## amorphous HfO2 with 6.7 F per nm², Ru atom (bonded to 10 C, and to Hf of the surface) of intact adsorbed RuCp2, coverage 0.84 per nm²
PBEsol ΔSCF on r²SCAN+rVV10 geometries results
remark: not checked against measurements; one small patch, and a learned potential made the glass; the surface is metastable, as it has a lower form; less sure for a transition metal in a compound
core-level Ru 3d5/2 binding-energy shift (relative to Ru bonded to 10 C in gaseous RuCp2): 0.45 eV